We ran r²SCAN on hafnium cobalt silicide (Hf3Co2Si3) (space group Cmcm) (remark: the magnetic order is undecided) and found that its maximum atomic magnetic moment μ_max is 0.67 μ_B, its spontaneous magnetization is 0.13 T, its spin polarization ratio at the Fermi energy (absolute value) is 24 % and its lowest energy among non-FM spin configurations, referenced to FM is 1 meV per magnetic atom.

When scandium aluminum germanide (ScAl2Ge2) (space group P-3m1) is calculated with r²SCAN, the E_form is -0.4 eV per atom.

We ran r²SCAN, at 300 K with vibrations on ScV6Ge6 (space group P6/mmm) and found that its equilibrium volume at 300 K (r2SCAN + phonons) is 15.15 Å³/atom.

When Cu2CdGeTe3Se (space group Cm) is calculated with r²SCAN, the crystal density is 5.91 g/cm^3, the E_hull (compound itself excluded from the hull) is 23 meV/atom and the cohesive energy E_c is 3.03 eV per atom.

We ran r²SCAN on BaCa7Nb8O24(O2)4 (space group P1) and found that its net magnetic moment μ is 0.0 μ_B/atom.

When Ruddlesden-Popper Sr3Mn2O7 is calculated with r²SCAN, the compression modulus is 154 GPa.

We ran r²SCAN, against HSE06's band edges on Si on P's site in InAl3P4 (space group P-43m) and found that its donor energy level below the bottom of the conduction band is 2.22 eV, its acceptor level above the VBM is 0.77 eV and its distance of the deepest charge transition level from the closer band edge is 0.77 eV.

We ran a hydrogen-like model (on r²SCAN's band mass) on Sb_Ge in CdIn2GeN4 (space group I-42m) (remark: a hydrogen-like estimate) and found that its deepest defect transition level measured from the nearer of the VBM and CBM (HSE06) is 0.01 eV and its E_C − E_D for Sb (HSE06) is 0.01 eV.

When indium aluminum oxide (InAlO2) (space group R-3m) is calculated with r²SCAN, the lowest antisite pair formation energy is 3.52 eV.

We ran RPBE on the (10-11) surface of titanium sulfide (TiS) (space group P-6m2) and found that its E_ad of O using RPBE is -2.41 eV.

We ran r²SCAN+rVV10 on cesium zinc tin phosphide (Cs2Zn3SnP4) (space group Cm) and found that its net magnetic moment μ is 0.0 μ_B/atom.

We ran r²SCAN on scandium oxide (ScO2) (space group C2/m) and found that its cell volume per atom is 11 Å³/atom.